Simulation summary

| Crystal | System | Theory | Remark | Segregation energy from the same sort of site in bulk MoSi2 (negative if bound) (most stable site) [eV] |
|---|---|---|---|---|
| substitutional P on the Mo site at the (112)[11̄0] symmetric tilt grain boundary of C11b MoSi₂ | boundary loaded with 1.22 solute atoms per nm² | RPBE | not checked against measurements | -2.28 |